Simulation summary

compound & space group & system & functional & remark & Voronoi atomic spin population ρ [electrons] \\
\hline
c-silicon & - & gallium–zinc complex (Ga$_{\mathrm{Si}}$–Zn$_{\mathrm{Si}}$), charge 0, spin 1/2, about Cs symmetry, nucleus: Ga with 3 Si at 2.36 to 2.38 Å, part of the defect, 4.12 Å from the atom with the most spin & PBEsol on HSE06 geometries & probably depends on the cell's size & 0.015 \\
monoclinic hafnium dioxide & P2$_1$/c, #14 & tin–vacancy complex (Sn$_{\mathrm{Hf}}$–V$_{\mathrm{O}}$), charge +1, spin 1/2, on the O site with 3 Hf at a mean 2.08 Å, about C1 symmetry, nucleus: Hf with 6 O at 2.01 to 2.21 Å, 3.38 Å from the atom with the most spin & r²SCAN on HSE06 geometries & this charge is never the stable one & 0.030 \\
alpha-quartz silicon dioxide & P3$_2$21, #154 & aluminum–fluorine complex (Al$_{\mathrm{Si}}$–F$_{\mathrm{O}}$), charge +1, spin 1/2, about C1 symmetry, nucleus: F with 1 Si at 1.68 Å and 1 Al at 1.81 Å, part of the defect, 2.77 Å from the atom with the most spin & PBEsol on HSE06 geometries & HSE06, which gave the structure, may spread the hole too far & -0.001 \\
4H-silicon carbide & P6$_3$mc, #186 & carbon–silicon divacancy (V$_{\mathrm{C}}$–V$_{\mathrm{Si}}$), 4H polytype, charge -1, spin 1/2, on the quasi-cubic site of C and the quasi-cubic site of Si, about Cs symmetry, nucleus: Si with 4 C at 1.82 to 1.90 Å, 1.82 Å from the atom with the most spin, mean of 2 alike & r²SCAN on HSE06 geometries & - & 0.004 \\
beta-silicon nitride & P6$_3$/m, #176 & chromium on the silicon site (Cr$_{\mathrm{Si}}$), charge +1, spin 1/2, about Cs symmetry, nucleus: Si with 4 N at 1.72 to 1.76 Å, 2.96 Å from the atom with the most spin, mean of 2 alike & PBEsol on HSE06 geometries & - & 0.007 \\